Formula  Space group  Case  Method  Mean N–Zn distance (defect N to 4 Zn neighbours) [Å]
wurtzite ZnO  P63mc  N_O, defect charge 0, Cs symmetry, near-C3v geometry  PBEsol at r2SCAN's lattice  1.929